Computed values

[ωB97M-V//r2SCAN+rVV10] H-terminated Si(100)-(2×1) with one H per dimer atom, reaction Si-H* + HfCp(NMe2)3 → Si-Hf(C5H5)(NMe2)2* + HNMe2 (ligand exchange on a hydrogen-ended surface), lateral cell area of 1.18 nm² (remark: not checked against measurements): activation barrier (from the adsorbed state) = 0.78 eV, transition-state energy (relative to the separated reactants) = -0.03 eV, reverse barrier (from the adsorbed products) = 0.76 eV, overall barrier (largest rise from any state to a later one, desorption included) = 0.78 eV
[r2SCAN+rVV10] α-cristobalite SiO2 cut along the (101) plane and hydroxylated to 4.9 Q³ Si–OH groups per nm², etch step (*O)3Sn(OH) + HF(g) → (*O)3SnF + H2O(g) (HF replacing OH; Sn in place of the reacting Si atom), 1.63 nm² slab model (remark: this method missed its lab check on barriers; a higher saddle may lie on the way; the saddle covers only a later part of the step): activation barrier (from the start of the path) = 0.30 eV, transition-state energy (relative to the separated reactants) = -0.75 eV, overall barrier (largest rise from any state to a later one, desorption included) = 0.95 eV